First-principles data

We ran DFT (LDA) on BeMn₂Se₂Te (P3m1, #156) (remark: not the ground state; doubtful: it includes the strain energy of another functional's geometry) and found that its formation energy is -0.03 eV per atom. When ZnCdGe2P3As (P1) is calculated with WC (remark: doubtful: it includes the strain energy of another functional's geometry), the formation energy is -0.12 eV per atom. When HfIrCu (Cmcm) is calculated with OFR2, the formation energy is -0.66 eV per atom. We ran DFT-r2SCAN on MgGeTl2In2O8 (Cm) and found that its formation energy is -1.55 eV per atom. We ran DFT-PBEsol on Co₃Cu₅ (Pmm2, #25) and found that its formation energy is 0.09 eV per atom. When Nb₂TiSiC₄ (P3m1, #156) is calculated with vdW-DF3-opt2, the formation energy is -0.04 eV per atom. We ran MACE-MPA-0 (machine-learned potential) on YAuSTe (R3̄m, #166) (remark: doubtful: it includes the strain energy of another functional's geometry) and found that its formation energy is -1.12 eV per atom. We ran SevenNet-l3i5 (machine-learned potential) on Ba₂AgLiTe₂F₂ (P4̄m2, #115) and found that its formation energy is -2.18 eV per atom. When Y₂ScInN (P4/mmm, #123) is calculated with DFT-HSE06 (remark: doubtful: it includes the strain energy of another functional's geometry), the formation energy is -1.17 eV per atom. We ran DFT-HSE06 on Y₃N₂ (R3̄m, #166) and found that its formation energy is -1.42 eV per atom. When TaNbAs₂ (Cm, #8) is calculated with DFT-r2SCAN, the formation energy is -0.45 eV per atom. We ran PET-OMat-S (machine-learned potential) on Hf₃PdCoNiAl₃ (P6̄, #174) and found that its formation energy is -0.67 eV per atom.